When a surface Zr atom (bonded to 6 O, and to O of the adsorbate; 1.5 Å below the adsorbate-free surface's top heavy atom; one of 2 alike) beside reacted hexafluoroacetylacetone (enol) (split into C5HF6O2 (on Zr) and H (on O)) on hydroxyl-covered monoclinic ZrO<sub>2</sub>(-111) with a bridging OH density of 4.5 × 10¹⁴ cm⁻² (θ = 0.75 nm⁻²) is calculated with r²SCAN+rVV10 (remark: other products may be lower), the min. Zr-O bond distance is 2.05 Å, the d<sub>max</sub>(Zr–O) is 2.29 Å and the d(Zr–O_ads) is 2.39 Å.